Calculated properties

Within GFN1-xTB (tight binding), SnGe5Si2 (P3m1) (P3m1 order with 40% unlike pairs) is found to have a near-Fermi-level density of states (DOS, window half-width ≈ 0.4 eV) of 0.127 states/eV per atom and a configurational energy relative to the ordered P3m1 structure containing 20% unlike pairs of 3.808 meV per atom.
AlAuO₁₂Sb₄ (P2/m) was studied in PBEsol (remark: doubtful), where its near-Fermi-level density of states (DOS, window half-width ≈ 0.4 eV) equals 0.099 states/eV per atom.
Within PBEsol, Pt₃Si₈Ta₅ (Pm) (+2.25% isotropic strain within the (001) plane) is found to have a near-Fermi-level density of states (DOS, window half-width ≈ 0.4 eV) of 0.425 states/eV per atom, a strain energy E_s of 10.69 meV per atom and an average in-plane stress (σ_xx + σ_yy)/2 (tensile > 0) of 4.789 GPa.
Within r2SCAN, monoclinic Ag₂Te is found to have a near-Fermi-level density of states (DOS, window half-width ≈ 0.4 eV) of 0.131 states/eV per atom.